Simulation summary

tetragonal Li2BaSnO4 in #121 by MACE-MPA-0 (machine-learned potential) → elastic constant C44 24.69 GPa, Poisson's ratio (Voigt–Reuss–Hill average) 0.308, longitudinal sound velocity vl (polycrystalline) 4.715 km s⁻¹, polycrystalline transverse sound velocity 2.485 km s⁻¹, elastic-constant Debye temperature TD 339.1 K
tetragonal AgCu8 in #139 by MACE-MPA-0 (machine-learned potential) → elastic constant C44 71.49 GPa, Poisson's ratio (Voigt–Reuss–Hill average) 0.341, longitudinal sound velocity vl (polycrystalline) 4.541 km s⁻¹, polycrystalline transverse sound velocity 2.232 km s⁻¹, elastic-constant Debye temperature TD 319.5 K
tetragonal PdGa2 in #140 by PET-MAD-S 1.6 (machine-learned potential) → elastic constant C44 33.42 GPa, Poisson's ratio (Voigt–Reuss–Hill average) 0.388, longitudinal sound velocity vl (polycrystalline) 4.022 km s⁻¹, polycrystalline transverse sound velocity 1.723 km s⁻¹, elastic-constant Debye temperature TD 229.4 K
tetragonal NbPdZn2 in #123 by PET-OMat-S (machine-learned potential) → elastic constant C44 92.78 GPa, Poisson's ratio (Voigt–Reuss–Hill average) 0.357, longitudinal sound velocity vl (polycrystalline) 4.706 km s⁻¹, polycrystalline transverse sound velocity 2.221 km s⁻¹, elastic-constant Debye temperature TD 299.1 K
tetragonal Fe2RuZn3 in #123 by GGA-PBEsol → elastic constant C44 106.1 GPa, maximum atom-resolved spin moment 2.375 μB
trigonal Ga2BP3 in #156 by PET-OMat-S (machine-learned potential) → elastic constant C44 53.99 GPa, Poisson's ratio (Voigt–Reuss–Hill average) 0.240, Vickers hardness (empirical model) 8.948 GPa, longitudinal sound velocity vl (polycrystalline) 6.741 km s⁻¹, polycrystalline transverse sound velocity 3.944 km s⁻¹, elastic-constant Debye temperature TD 499.9 K
tetragonal Ta2WNi in #123 by EAM (force field) → elastic constant C44 95.70 GPa, Poisson's ratio (Voigt–Reuss–Hill average) 0.319, longitudinal sound velocity vl (polycrystalline) 4.136 km s⁻¹, polycrystalline transverse sound velocity 2.132 km s⁻¹, elastic-constant Debye temperature TD 285.1 K
Sn2AsTe in R-3m by SevenNet-0 (machine-learned potential) → elastic constant C44 34.95 GPa, Poisson's ratio (Voigt–Reuss–Hill average) 0.252, longitudinal sound velocity vl (polycrystalline) 3.276 km s⁻¹, polycrystalline transverse sound velocity 1.887 km s⁻¹, elastic-constant Debye temperature TD 204.6 K
Au4Ni3 in I4/mmm by EAM (force field) → elastic constant C44 62.79 GPa, Poisson's ratio (Voigt–Reuss–Hill average) 0.399, longitudinal sound velocity vl (polycrystalline) 3.466 km s⁻¹, polycrystalline transverse sound velocity 1.421 km s⁻¹, elastic-constant Debye temperature TD 196.5 K
tetragonal TaW2Nb2 in #139 by MACE-MPA-0 (machine-learned potential) → elastic constant C44 39.00 GPa, Poisson's ratio (Voigt–Reuss–Hill average) 0.378, longitudinal sound velocity vl (polycrystalline) 4.919 km s⁻¹, polycrystalline transverse sound velocity 2.180 km s⁻¹, elastic-constant Debye temperature TD 283.1 K
cubic NiZnTe in #216 by HSE06 hybrid DFT → elastic constant C44 39.28 GPa, Poisson's ratio (Voigt–Reuss–Hill average) 0.347, longitudinal sound velocity vl (polycrystalline) 4.278 km s⁻¹, polycrystalline transverse sound velocity 2.068 km s⁻¹, elastic-constant Debye temperature TD 266.2 K
LaHfCu2 in P4/mmm by PET-OMat-S (machine-learned potential) → elastic constant C44 24.32 GPa, Poisson's ratio (Voigt–Reuss–Hill average) 0.348, longitudinal sound velocity vl (polycrystalline) 3.499 km s⁻¹, polycrystalline transverse sound velocity 1.689 km s⁻¹, elastic-constant Debye temperature TD 207.6 K
cubic PdCu2Al in #216 by HSE06 hybrid DFT → elastic constant C44 84.54 GPa, Poisson's ratio (Voigt–Reuss–Hill average) 0.403
YAlCO in P63mc by MACE-MPA-0+D3(BJ) (machine-learned potential) → elastic constant C44 98.13 GPa, Poisson's ratio (Voigt–Reuss–Hill average) 0.251, longitudinal sound velocity vl (polycrystalline) 7.917 km s⁻¹, polycrystalline transverse sound velocity 4.568 km s⁻¹, elastic-constant Debye temperature TD 636.8 K
rhombohedral Sr2PtCu3 in #166 by MACE-MPA-0 (machine-learned potential) → elastic constant C44 25.41 GPa, Poisson's ratio (Voigt–Reuss–Hill average) 0.331, longitudinal sound velocity vl (polycrystalline) 3.474 km s⁻¹, polycrystalline transverse sound velocity 1.746 km s⁻¹, elastic-constant Debye temperature TD 217.0 K
CaCo2SiGa in I4mm by MACE-MPA-0 (machine-learned potential) → elastic constant C44 48.21 GPa, Poisson's ratio (Voigt–Reuss–Hill average) 0.274, longitudinal sound velocity vl (polycrystalline) 5.215 km s⁻¹, polycrystalline transverse sound velocity 2.909 km s⁻¹, elastic-constant Debye temperature TD 383.3 K
Ga3Al3B2As8 in R3m by GGA-PBEsol → elastic constant C44 40.66 GPa, Poisson's ratio (Voigt–Reuss–Hill average) 0.255, Vickers hardness (empirical model) 7.016 GPa, longitudinal sound velocity vl (polycrystalline) 5.521 km s⁻¹, polycrystalline transverse sound velocity 3.168 km s⁻¹, elastic-constant Debye temperature TD 383.3 K
tetragonal Y2PdCd in #123 by PET-OMAD-S (machine-learned potential) → elastic constant C44 34.53 GPa, Poisson's ratio (Voigt–Reuss–Hill average) 0.329, longitudinal sound velocity vl (polycrystalline) 3.972 km s⁻¹, polycrystalline transverse sound velocity 2.007 km s⁻¹, elastic-constant Debye temperature TD 236.2 K
TaZrS3Te in P3m1 by rVV10 → elastic constant C44 5.91 GPa, Poisson's ratio (Voigt–Reuss–Hill average) 0.309
rhombohedral CaAl2TiO6 in #148 by PET-OMat-S (machine-learned potential) → elastic constant C44 31.71 GPa, Poisson's ratio (Voigt–Reuss–Hill average) 0.278, longitudinal sound velocity vl (polycrystalline) 7.930 km s⁻¹, polycrystalline transverse sound velocity 4.397 km s⁻¹, elastic-constant Debye temperature TD 635.4 K
tetragonal Mo3W2Ru in #123 by SevenNet-0 (machine-learned potential) → elastic constant C44 26.21 GPa, Poisson's ratio (Voigt–Reuss–Hill average) 0.454, longitudinal sound velocity vl (polycrystalline) 4.855 km s⁻¹, polycrystalline transverse sound velocity 1.409 km s⁻¹, elastic-constant Debye temperature TD 190.8 K
rhombohedral YLiO2 in #166 by GGA-PBEsol → elastic constant C44 -1.47 GPa, median of the optical transition energies 8.410 eV
Mg2Hg2SeTe3 in P3m1 by GGA-PBEsol → elastic constant C44 9.73 GPa, Poisson's ratio (Voigt–Reuss–Hill average) 0.367, longitudinal sound velocity vl (polycrystalline) 3.096 km s⁻¹, polycrystalline transverse sound velocity 1.420 km s⁻¹, elastic-constant Debye temperature TD 149.3 K
Zr3CN2 in P-62m by PET-OMAD-S (machine-learned potential) → elastic constant C44 37.07 GPa, Poisson's ratio (Voigt–Reuss–Hill average) 0.325
trigonal Ta3TiVN5 in #156 by MACE-MPA-0 (machine-learned potential) → elastic constant C44 52.71 GPa, Poisson's ratio (Voigt–Reuss–Hill average) 0.329, longitudinal sound velocity vl (polycrystalline) 6.329 km s⁻¹, polycrystalline transverse sound velocity 3.194 km s⁻¹, elastic-constant Debye temperature TD 489.8 K
trigonal In4PAsSb2 in #156 by GGA-PBEsol → elastic constant C44 18.74 GPa, Poisson's ratio (Voigt–Reuss–Hill average) 0.307, Vickers hardness (empirical model) 3.305 GPa, longitudinal sound velocity vl (polycrystalline) 3.786 km s⁻¹, polycrystalline transverse sound velocity 1.997 km s⁻¹, elastic-constant Debye temperature TD 212.6 K
ilmenite-type magnesium metagermanate by GGA-PBEsol → elastic constant C44 85.62 GPa, Poisson's ratio (Voigt–Reuss–Hill average) 0.264, longitudinal sound velocity vl (polycrystalline) 7.947 km s⁻¹, polycrystalline transverse sound velocity 4.502 km s⁻¹, elastic-constant Debye temperature TD 697.0 K [measured: longitudinal speed of sound 7.97 km/s (ilmenite structure, polycrystal), transverse speed of sound 4.21 km/s (ilmenite structure, polycrystal)]
rhombohedral Ga5PAsSb3 in #160 by SevenNet-0 (machine-learned potential) → elastic constant C44 15.26 GPa, Poisson's ratio (Voigt–Reuss–Hill average) 0.327, Vickers hardness (empirical model) 2.528 GPa, longitudinal sound velocity vl (polycrystalline) 3.575 km s⁻¹, polycrystalline transverse sound velocity 1.813 km s⁻¹, elastic-constant Debye temperature TD 202.3 K
tetragonal ScHfTaO6 in #102 by MACE-MPA-0+D3(BJ) (machine-learned potential) → elastic constant C44 97.68 GPa, Poisson's ratio (Voigt–Reuss–Hill average) 0.299, longitudinal sound velocity vl (polycrystalline) 6.680 km s⁻¹, polycrystalline transverse sound velocity 3.574 km s⁻¹, elastic-constant Debye temperature TD 516.2 K
tetragonal Sc2PdRh in #123 by PET-OMAD-S (machine-learned potential) → elastic constant C44 53.02 GPa, Poisson's ratio (Voigt–Reuss–Hill average) 0.356, longitudinal sound velocity vl (polycrystalline) 4.901 km s⁻¹, polycrystalline transverse sound velocity 2.314 km s⁻¹, elastic-constant Debye temperature TD 303.0 K
Sc3InYN5 in R3m by PET-OMAD-S (machine-learned potential) → elastic constant C44 110.0 GPa, Poisson's ratio (Voigt–Reuss–Hill average) 0.227, longitudinal sound velocity vl (polycrystalline) 7.856 km s⁻¹, polycrystalline transverse sound velocity 4.667 km s⁻¹, elastic-constant Debye temperature TD 671.4 K
Pd2Ag2Al in I4/mmm by PET-OMat-S (machine-learned potential) → elastic constant C44 53.94 GPa, Poisson's ratio (Voigt–Reuss–Hill average) 0.346, longitudinal sound velocity vl (polycrystalline) 4.217 km s⁻¹, polycrystalline transverse sound velocity 2.046 km s⁻¹, elastic-constant Debye temperature TD 271.9 K